Simulation summary

crystal  symmetry  system  theory  remark  lattice strain Δd/d_0 of the (001) planes [%]
ordered GaP₀.₅Sb₀.₅  No. 115  +1% isotropic strain within the (001) plane  PBEsol  -  -0.886
epsilon-Ti₂N  -  -0.5% isotropic strain within the (001) plane  PBE  -  0.245
Ca6SnGeO2  P4/mmm  +1.2% biaxial strain in the (001) plane  PBEsol  -  -0.526
Sr₂RuNbO₆  No. 123  -3% isotropic strain within the (001) plane  PBE  -  1.537
ZnSe  No. 129  +1.5% isotropic strain within the (001) plane  PBE+D3(BJ)  -  -2.429
LaCuOSe  P4/nmm  +1% biaxial strain in the (001) plane  PBEsol  -  -1.195
W₂B  No. 140  -2% isotropic strain within the (001) plane  PBE  -  1.977
Ba₂LiScO₄  No. 123  -1% isotropic strain within the (001) plane  PBEsol  -  0.493
Fe4RhCo3  P4/mmm  -2.4% biaxial strain in the (001) plane  PBEsol  -  3.520
ordered Sc₀.₅Ga₀.₅N  No. 123  +4.5% isotropic strain within the (001) plane  PBE  -  -3.242
Co₃Pt₂Ni₃  No. 115  +2% isotropic strain within the (001) plane  PBEsol  -  -2.252
CoAsP  P21  -2.4% biaxial strain in the (001) plane  PBE  doubtful  1.486
Ir₂Cu  No. 140  -1% isotropic strain within the (001) plane  PBEsol  -  1.160
Ba₂RuTaO₆  No. 123  +1% isotropic strain within the (001) plane  PBE  -  -0.495
BaPbSn2O6  I-42m  +3% biaxial strain in the (001) plane  PBE  -  -2.077
SrSnO₃  No. 127  +1.6% isotropic strain within the (001) plane  PBE  -  -1.040